Task: estimate the r²SCAN result for InN3Sc4 [P63/mmc] (remark: metallic, and in good metals electrons carry most of the heat).
Answer: bulk/shear modulus ratio 1.37, vl 7.57 km/s, transverse speed of sound 4.61 km/s, average acoustic velocity 5.09 km/s, θ_Debye 626 K and amorphous limit of the lattice thermal conductivity 1.6 W m-1 K-1

Task: estimate the r2SCAN+U result for F6MgU [Fm-3m].
Answer: electron density-of-states effective mass 16 m₀, effective density of states in the conduction band at 300 K 1.6e+21 cm^-3, splitting between the lowest CB and the next like-spin CB 0.00 eV, energy separation to the opposite-spin conduction band minimum 0.68 eV, DOS effective mass m*_DOS (holes) 16 m₀ and effective density of states in the valence band at 300 K 1.7e+21 cm^-3

Task: estimate the r2SCAN+rVV10 result for C13H16N2O2 [Cc].
Answer: electron effective mass along [010] 1.6 m₀ and electron mass parallel to the c-axis 6.0 m₀

Task: estimate the r2SCAN+rVV10 shifted to the HSE06 gap result for Bi2PdRb2 [Cmcm].
Answer: a-axis refractive index at 589 nm 2.76, nb(589 nm) 2.86 and refractive index along the c axis at 589 nm 3.50

Task: estimate the r²SCAN result for AgF8Li2Si [Cmmm].
Answer: mean atoms-in-molecules (AIM) basin volume for Li 3.2 Å³, mean atoms-in-molecules (AIM) basin volume for Ag 15.2 Å³, mean atoms-in-molecules (AIM) basin volume for Si 2.3 Å³ and mean atoms-in-molecules (AIM) basin volume for F 13.4 Å³

Q: What does r²SCAN give for MgHf2C [P63/mmc]?
A: The 450 nm reflectance is 36 %, the 550 nm reflectance is 48 %, the 633 nm reflectance is 51 % and the 650 nm reflectance is 54 %.

Q: What does r²SCAN give for AsNi8V2 [C2/m]?
A: The minimum vanadium–nickel bond distance d_min is 2.42 Å, the nearest-neighbour Ni–Ni distance is 2.45 Å and the minimum nickel–arsenic bond distance d_min is 2.46 Å.

Q: What does r2SCAN+rVV10 give for Br5La4Pt [P-1]?
A: The energy above the ground-state hull is 6 meV per atom, the cohesive energy is 4.89 eV atom⁻¹, the calculated density is 6.05 g cm⁻³ and the formation energy E_f calculated with spin–orbit coupling (SOC) is -1.841 eV atom⁻¹.